{"formula": "Na6Li2MnO6 (sodium lithium manganese oxide)", "sg": "R-3", "xc": "r²SCAN", "heat of formation [eV/atom]": -1.52}
{"formula": "NaLuO2 (sodium lutetium oxide)", "sg": "R-3m", "case": "neutral oxygen-site vacancy", "xc": "r2SCAN with the RPA's correction", "oxygen vacancy energy E_vac with the random-phase approximation (RPA) correction [eV]": 7.02}
{"formula": "Rb6Ta5V5O28", "sg": "Cm", "xc": "r²SCAN", "shear modulus [GPa]": 48, "Young's modulus E [GPa]": 120}
{"formula": "magnesium selenide (MgSe)", "sg": "P6_3/mmc", "xc": "HSE06", "calculated min. direct gap [eV]": 2.92, "experimental value": "MgSe (zinc blende, F-43m): band gap 4.05 eV (300 K)"}